DFT results

AgHgO4V (space group No. 14); DFT-r2SCAN; lowest antisite pair formation energy: 0.11 eV
BaBi4Ti4O15 (space group Cc); DFT-r2SCAN; lowest antisite pair formation energy: -1.22 eV
BaBi2Mg2 (space group No. 164), elements: metals; DFT-r2SCAN (remark: another defect is cheaper); lowest antisite pair formation energy: 2.89 eV
O5Sc2Ti (space group No. 11); DFT-HSE06; lowest antisite pair formation energy: 0.21 eV
Hf3MgN (space group No. 63); DFT-r2SCAN; lowest antisite pair formation energy: 1.22 eV
Ge6PtSc2 (space group No. 65), elements: metals; DFT-r2SCAN; lowest antisite pair formation energy: 1.26 eV
LaRhSe3 (space group No. 62); DFT-r2SCAN; lowest antisite pair formation energy: 3.43 eV
Mn6Ni16Si7 G-phase, elements: metals; DFT-r2SCAN; lowest antisite pair formation energy: 1.31 eV